Computed values

Within DFT-PBE, Pt3Se4S2 [R3] is found to have a D(E) averaged from about 0.4 eV below to about 0.4 eV above E_F of 0.206 states/eV per atom.

Ge replacing Si (Ge_Si) (next to 2 Si, 4 Ti and 2 Zr) in ordered Zr0.25Ti0.75Si2 [#38] (1 out of 24) was studied in DFT-PBEsol, where its D(E) averaged from about 0.4 eV below to about 0.4 eV above E_F equals 0.289 states/eV per atom.

C15 ZrMo2 [Fd-3m] was studied in DFT-PBEsol, where its D(E) averaged from about 0.4 eV below to about 0.4 eV above E_F equals 0.623 states/eV per atom.

Cl replacing C (Cl_C) in LaB4C2 [#38] (1 out of 8) was studied in PBEsol+D3(BJ), where its D(E) averaged from about 0.4 eV below to about 0.4 eV above E_F equals 0.134 states/eV per atom.

Within BLYP, Cu replacing Ni (Cu_Ni) (site 1 of 2) in Ni3PtSi8 [#123] (1 out of 6) is found to have a D(E) averaged from about 0.4 eV below to about 0.4 eV above E_F of 0.316 states/eV per atom.

Br replacing S (Br_S) (next to 3 Re) in Re3MoS4Te4 [#160] (1 out of 8) was studied in DFT-r2SCAN, where its D(E) averaged from about 0.4 eV below to about 0.4 eV above E_F equals 0.190 states/eV per atom.

Within DFT-r2SCAN, the neutral Cd vacancy (V_Cd) in Cd3Sc [#194] (24 atoms/cell) is found to have a D(E) averaged from about 0.4 eV below to about 0.4 eV above E_F of 0.599 states/eV per atom.

Within DFT-r2SCAN, the neutral Sn vacancy (V_Sn) (next to 6 Ag and 3 Sc) in SnAgSc [#157] (27 atoms/cell) is found to have a D(E) averaged from about 0.4 eV below to about 0.4 eV above E_F of 0.333 states/eV per atom.